- HoTi$_{53}$C$_{27}$N$_{27}$ in P1: r2SCAN (remark: 4f moments left out) magnetic moment per atom 0.00 Bohr magnetons per atom
- CuPtO$_{2}$ (copper platinum oxide) in Pmna: r2SCAN bulk modulus 183 GPa
- As$_{4}$Se$_{3}$S$_{3}$ in Pmc2$_{1}$: HSE06 calculated E$_{gap}$ 1.24 eV [experimental value: As4Se3S3 (amorphous): optical gap = 2.0 eV]
- palladium selenate in C2/c: r2SCAN+rVV10 G 17 GPa, elastic modulus 43 GPa